With GGA-PBE, we obtain for an Al₂GaAs₃(010) slab [Imm2] (thickness t = 6.1 Å) a surface energy γ of 0.77 J/m^2.
Calculations on the (010) face of strontium difluoride (SrF₂) [Pnma] (thickness t = 5.7 Å) with GGA-PBEsol yield an average distance from each atom to its closest neighbor of 2.355 Å, a slab thickness d between the centres of the outermost atoms of 4.905 Å and a shortest interatomic distance of 2.318 Å.